First-principles data

Crystal	Space group	Functional	Shear modulus of elasticity [GPa]	Young's modulus (Y) [GPa]	experiment
NaMgF3	Pnma	r2SCAN+rVV10	48	120	shear modulus = 46.7 GPa (perovskite, 298 K, Voigt-Reuss-Hill average)
Ba1 In1	Cmcm, no. 63	r²SCAN	16	40	-